Simulation summary

Task: estimate the MACE-MPA-0 (machine-learned potential) result for Ba2CuAgC (P4/mmm, no. 123).
Answer: cell volume per atom 27.0 Å³/atom

Task: estimate the r2SCAN result for CuPd2In3 (P-3m1).
Answer: density of electronic states g(E) within roughly 0.2 eV on either side of the Fermi level 0.234 states/eV per atom